First-principles data

Nb2C (P-3m1), +0.75% biaxial strain in the (10-10) plane by PBEsol → density of electronic states g(E) within roughly 0.2 eV on either side of the Fermi level 0.425 states/eV per atom, avg. Fermi velocity v_F 3.628 10⁵ m/s, strain energy 0.612 meV per atom, avg. in-plane stress (+ = tension) 1.978 GPa
MoRuSi (P-6m2), using the MoRuGe cell parameters by LDA → density of electronic states g(E) within roughly 0.2 eV on either side of the Fermi level 0.389 states/eV per atom, avg. Fermi velocity v_F 5.131 10⁵ m/s
AgAu2Ca3Tl3 (P-62m), biaxially strained by -1.5% in the (0001) plane by r²SCAN (remark: doubtful) → density of electronic states g(E) within roughly 0.2 eV on either side of the Fermi level 0.537 states/eV per atom, strain energy 3.498 meV per atom
Nb4Cr2IrRh (P4/mmm) by OFR2 → density of electronic states g(E) within roughly 0.2 eV on either side of the Fermi level 0.702 states/eV per atom